Calculated properties

Task: estimate the DFT (PBE) result for Rb2Na8O5 in #139.
Answer: mass per unit volume 2.96 g/cm3, energy above the convex hull of competing phases 8 meV per atom and cohesive energy (E_coh) 2.85 eV/atom

Task: estimate the r2SCAN meta-GGA result for RhTaO4 in Imma.
Answer: mass per unit volume 8.78 g/cm3 and cohesive energy (E_coh) 6.28 eV/atom

Task: estimate the r2SCAN meta-GGA result for Eu3(PO4)2 in #147.
Answer: mass per unit volume 4.95 g/cm3 and cohesive energy (E_coh) 5.73 eV/atom

Q: What does r2SCAN meta-GGA give for Ca2Au3Zn14 in #160?
A: The mass per unit volume is 8.49 g/cm3, the energy above the convex hull of competing phases is -3 meV per atom, the cohesive energy (E_coh) is 2.15 eV/atom and the DOS at the Fermi level is 0.29 per eV per atom.

Task: estimate the r2SCAN+rVV10 result for EuBr2 in #225.
Answer: mass per unit volume 5.35 g/cm3
In the lab, EuBr2 (P4/n) shows a density of 5.44 g/cm³.

Q: What does r2SCAN meta-GGA give for ZrNiBe2 in #63?
A: The mass per unit volume is 5.64 g/cm3, the energy above the convex hull of competing phases is 81 meV per atom, the cohesive energy (E_coh) is 4.78 eV/atom and the DOS at the Fermi level is 0.62 per eV per atom.

Q: What does r2SCAN+rVV10 give for WOCl3 in #102?
A: The mass per unit volume is 4.70 g/cm3, the energy above the convex hull of competing phases is -14 meV per atom and the cohesive energy (E_coh) is 4.52 eV/atom.

Task: estimate the r2SCAN+rVV10 result for LiBaAs in #187.
Answer: mass per unit volume 4.53 g/cm3, energy above the convex hull of competing phases 44 meV per atom and cohesive energy (E_coh) 3.45 eV/atom